When Ag at the Σ5 (001) twist grain boundary in fcc Ir (substituting on the most open Ir site, one solute atom per 0.74 nm²) is calculated with r2SCAN (remark: this method missed its lab check), the segregation energy from a substitutional site in bulk Ir (negative if bound) is -0.88 eV.